We ran r2SCAN meta-GGA on Ba-doped antipolar orthorhombic Pbca ZrO2 with 3.12% Ba on the cation sites and 1.56% charge-compensating O vacancies on the O sites (clamped to the polar phase's (001) plane at +1% biaxial strain, in its own lowest orientation, one quasi-random Zr31BaO63 cell) (remark: not checked against measurements) and found that its calculated electronic band gap (counting any defect levels) is 4.22 eV.